Calculated properties

With a collision-limit estimate on ωB97M-V//PBE0-D3(BJ), we obtain for the gas-phase reaction Zr(SMe)4 → Zr(SMe)3 + SMe (remark: not checked against measurements) a log10 of an upper bound on the high-pressure rate constant in s⁻¹ (200 °C) of -20.3, a log10 of an upper bound on the high-pressure rate constant in s⁻¹ (300 °C) of -13.5 and a log10 of an upper bound on the high-pressure rate constant in s⁻¹ (400 °C) of -8.7. With ωB97M-V//ωB97X-D3(BJ), we obtain for the gas-phase dissociation ZnEt(nPr) → Zn(nPr) + C2H5 (remark: not checked against measurements) a bond dissociation energy at 0 K of 2.82 eV. With RPBE ΔSCF on r2SCAN+rVV10 geometries, we obtain for a Ga atom (in CH3Ga; bonded to C, and to 4 Mo of the surface) of reacted GaMe3 (split into CH3Ga (on Mo) and 2 × CH3 (on Mo)) on bare Mo(110) slab (θ = 0.89 nm⁻²) (remark: not checked against measurements; other products may be lower) a core-level Ga 2p3/2 binding-energy shift (relative to Ga bonded to 3 C in gaseous GaMe3, after adding the adsorbate-free surface's work function) of -2.72 eV. With harmonic transition-state theory on optB88-vdW//rev-vdW-DF2, we obtain for Me-amd transfer from adsorbed Al(CH₃CH(CH₂)CH₃)2(Me-amd) to the Al/Ni-terminated NiAl(110) surface (leaving adsorbed Al(CH₃CH(CH₂)CH₃)2) (Me-amd: N,N'-dimethylacetamidinate) (remark: the same calculation in rev-vdW-DF2 missed its lab check on barriers) a log10 of the forward rate constant in s⁻¹ (200 °C) of 10.5, a log10 of the forward rate constant in s⁻¹ (300 °C) of 10.9, a log10 of the forward rate constant in s⁻¹ (400 °C) of 11.2, a log10 of the backward rate constant in s⁻¹ (300 °C, per site at unit coverages) of 8.2 and a log10 of the reaction probability per collision from the gas (300 °C) of 0.0. Calculations on (In, Ta) co-doped anatase TiO₂ (4 In_Ti + 4 Ta_Ti in 8 f.u.) (energetically most favorable arrangement found, stress-free cell (P2/c), referred to ideal anatase axes with a ≤ b, mechanically clamped single-domain response at 0 K) with r2SCAN+rVV10 with PBEsol's Born charges and ε∞ (remark: this method missed its lab check) yield a mean static permittivity of 11.9, a static permittivity along a of 12.2, a static permittivity along b of 12.2 and a static permittivity along c of 11.3. With PBEsol ΔSCF on r2SCAN+rVV10 geometries, we obtain for an O atom (bonded to C, and to W of the surface) of intact adsorbed CO on bare W(110) slab (θ = 0.88 nm⁻²) (remark: its lab check passed, but had no case like this) a core-level O 1s binding energy (from the Fermi level, calibrated to one measured line) of 531.15 eV. With PBE0-D3(BJ)//ωB97X-D3(BJ), we obtain for the gas-phase dissociative electron attachment e⁻ + SiBr(NMe2) → Si(NMe2) + Br⁻ (remark: not checked against measurements) a thermochemical threshold energy at 0 K of 0.53 eV. With HSE06, we obtain for tetragonal (P42/nmc) ZrO2 with N on 3.12% of the anion sites and H on 3.12% of the anion sites (stress-free, Zr32O60N2H2 cell) (remark: the same calculation in r2SCAN+rVV10 missed its lab check) a mean static permittivity (at fixed strain) of 47.4, a lowest principal static permittivity (at fixed strain) of 19.7, a middle principal static permittivity (at fixed strain) of 60.7 and a highest principal static permittivity (at fixed strain) of 61.9. With transition-state theory on rev-vdW-DF2//r2SCAN+rVV10, we obtain for the reaction Ga(CH3)3(g) + H* → Ga(CH3)2* + CH4(g) (exchange with a surface group; the two bonds swap partners) at a surface Si atom on H-covered Si(001)-2×1 (2.36 nm² cell) (remark: not checked against measurements) a log10 of the rate of crossing the barrier in s⁻¹ (from the gas at 1 Torr, per free site, 400 °C) of -3.7, a log10 of the rate of crossing the barrier in s⁻¹ (from the gas at 1 Torr, per free site, 600 °C) of -2.6, a log10 of the rate of crossing the barrier in s⁻¹ (from the gas at 1 Torr, per free site, 800 °C) of -1.8, a log10 of the rate of crossing the barrier in s⁻¹ (from the gas at 1 Torr, per free site, 1000 °C) of -1.3, a log10 of the rate constant of crossing the barrier in s⁻¹ (from the adsorbed state, 400 °C) of 4.5 and a log10 of the rate constant of crossing the barrier in s⁻¹ (from the adsorbed state, 600 °C) of 6.2. With PBE0-D3(BJ)//ωB97X-D3(BJ), we obtain for the gas-phase ligand-exchange route leading from MoO₂F₂ + SiH₃N(CH₃)₂ to MoO₂(N(CH₃)₂)F + SiH₃F (remark: not checked against measurements) an activation enthalpy at 298 K (from separated reactants, singlet path) of -28.0 kJ/mol. With ωB97M-V//ωB97X-D3(BJ), we obtain for the gas-phase dissociative electron attachment e⁻ + SnF4(NCMe) → SnF4⁻ + MeCN (NCMe: acetonitrile) (remark: not checked against measurements) a thermochemical threshold energy at 0 K of -1.71 eV. Calculations on the gas-phase reaction Si(tBu)F3 → SiHF3 + Me2C=CH2 with ωB97M(2)//PBE0-D3(BJ) (remark: not checked against measurements) yield an activation enthalpy at 298 K (one step) of 351.7 kJ/mol. With transition-state theory on optB88-vdW//r2SCAN+rVV10, we obtain for the reaction benzotriazole → C6H4N3* + H* (by N-H scission, opening one of the surface's Si-O bonds) on methylated a-SiO₂ slab modeling SiOCH, bearing 2.8 Si-CH₃ groups and 1.4 OH groups per nm² (1.45 nm² surface unit cell, gas-phase pressure of 10 Pa) (remark: r2SCAN+rVV10 missed its lab check on sticking probabilities; one patch of a glass that a learned potential made; the product can fall back, so it assumes a further step that takes 1 s; the slab may have a lower form; with estimated vibrations) a log10 of the net rate per site in s⁻¹, ignoring competing reactions (150 °C) of -22.7, a log10 of the net rate per site in s⁻¹, ignoring competing reactions (250 °C) of -21.2, a log10 of the net rate per site in s⁻¹, ignoring competing reactions (350 °C) of -20.2 and a log10 of the net rate per site in s⁻¹, ignoring competing reactions (450 °C) of -19.5. Calculations on one N2 molecule in organosilicate glass (SiCOH) with one methyl group to each Si (modelled as Si22C22O33H66) (at one cell's lowest site, centred 2.39 Å from the nearest atom of the undisturbed glass, closest contact N to H 2.76 Å) with rev-vdW-DF2 on r2SCAN+rVV10 geometries (remark: not checked against measurements; the glass is a bond-switching model) yield a solution energy (from the free gas, negative if bound) of -0.19 eV. Calculations on gaseous Ru(C2H4)(CO)2⁻ (doublet, anion of: dicarbonyl(ethylene)ruthenium) with ωB97X-D3(BJ) yield a shortest Ru-C distance (center to ligand) of 1.881 Å, a longest Ru-C distance (center to ligand) of 2.136 Å, a C-Ru-C angle of 102 degrees and a C-Ru-C2H4 angle of 129 degrees. With PBEsol on HSE06 geometries, we obtain for a vacancy of O next to a vacancy of O in monoclinic HfO2 in P21/c (charge -1, spin 1/2, on the O site with 4 Hf at a mean 2.20 Å and the O site with 4 Hf at a mean 2.20 Å, about Ci symmetry, nucleus: O with 3 Hf at 2.03 to 2.11 Å, 3.6 Å from the atom with the most spin, mean of 2 alike) an isotropic ¹⁷O hyperfine coupling a of -3.43 MHz, an axial ¹⁷O hyperfine coupling b (A∥ = a + 2b) of -1.70 MHz, a quadrupole coupling eQVzz/h of ¹⁷O of 0.55 MHz and a net spin on the atom (in its Voronoi cell) of 0.031 electrons.